Computed values

With DFT (PBEsol), we obtain for monoclinic CoHfNi2Si4 [Pm] (pressurized to 10 GPa) a density of states N(E) averaged over approximately E_F ± 0.2 eV of 0.477 states/eV per atom.
Calculations on tetragonal HfN5Ti4 [I4/m] (+2% axial strain in the [001] direction) with DFT (r2SCAN) yield a density of states N(E) averaged over approximately E_F ± 0.2 eV of 0.419 states/eV per atom, an E_strain of 6.253 meV atom⁻¹ and an axial stress under uniaxial loading (tensile positive) of 10.21 GPa.
With DFT (r2SCAN), we obtain for tetragonal CoGa5Ti [P4/mmm] a density of states N(E) averaged over approximately E_F ± 0.2 eV of 0.370 states/eV per atom.
With DFT-LDA, we obtain for hexagonal AgIn3 [P-6m2] a density of states N(E) averaged over approximately E_F ± 0.2 eV of 0.404 states/eV per atom and an average v_F of 10.34 10⁵ m/s.
Calculations on monoclinic Ag7In3 [C2] with DFT (PBE) yield a density of states N(E) averaged over approximately E_F ± 0.2 eV of 0.265 states/eV per atom.
With DFT (PBE), we obtain for tetragonal AgInO6V2 [P4/mmm] a density of states N(E) averaged over approximately E_F ± 0.2 eV of 0.363 states/eV per atom and a spin polarization around the Fermi energy of 0.30 %.
With DFT (PBEsol), we obtain for Cr3Si-type trimolybdenum silicide (shear strain of +3% between the [110] and [001] directions) (remark: doubtful) a density of states N(E) averaged over approximately E_F ± 0.2 eV of 0.491 states/eV per atom.
Calculations on 1T-NiTe2 [P-3m1] (+0.75% biaxial strain in the (10-10) plane) with PBE+D3(BJ) yield a density of states N(E) averaged over approximately E_F ± 0.2 eV of 0.541 states/eV per atom, an average v_F of 6.093 10⁵ m/s, an E_strain of 0.815 meV atom⁻¹ and a mean in-plane stress σ_∥ (positive = tensile) of 0.865 GPa.
With RPBE, we obtain for tetragonal GeSi5TiW2 [I4mm] a density of states N(E) averaged over approximately E_F ± 0.2 eV of 0.234 states/eV per atom.
With DFT (PBEsol), we obtain for hexagonal Bi5Sn [P-62m] (remark: doubtful) a density of states N(E) averaged over approximately E_F ± 0.2 eV of 0.571 states/eV per atom.
With DFT (PBEsol), we obtain for V2AlC MAX phase [P63/mmc] (+3% uniaxial strain along [0001], other dimensions held) a density of states N(E) averaged over approximately E_F ± 0.2 eV of 0.576 states/eV per atom, an E_strain of 10.75 meV atom⁻¹ and an axial stress under uniaxial loading (tensile positive) of 9.437 GPa.
Calculations on trigonal Fe5Pt [P-3m1] (at the lattice parameters of PtCu5) with DFT (r2SCAN) yield a density of states N(E) averaged over approximately E_F ± 0.2 eV of 0.771 states/eV per atom, a spin polarization around the Fermi energy of -65.05 % and a maximum local spin moment of 2.957 Bohr magnetons.
With DFT-LDA, we obtain for orthorhombic BaSn [Cmcm] a density of states N(E) averaged over approximately E_F ± 0.2 eV of 0.395 states/eV per atom.
With rSCAN, we obtain for Sr2NbTiO6 [P4/mmm] a density of states N(E) averaged over approximately E_F ± 0.2 eV of 0.204 states/eV per atom.
Calculations on rhombohedral AgCo2Cu2 [R-3m] (+2.4% (0001) biaxial strain) with DFT (PBE) yield a density of states N(E) averaged over approximately E_F ± 0.2 eV of 0.621 states/eV per atom, a spin polarization around the Fermi energy of -51.08 %, a maximum local spin moment of 1.718 Bohr magnetons, an E_strain of 12.67 meV atom⁻¹ and a mean in-plane stress σ_∥ (positive = tensile) of 6.240 GPa.
Calculations on tetragonal AsCe2N2 [I4/mmm] (pressurized to 2 GPa) with PBEsol+SOC (remark: doubtful) yield a density of states N(E) averaged over approximately E_F ± 0.2 eV of 0.491 states/eV per atom.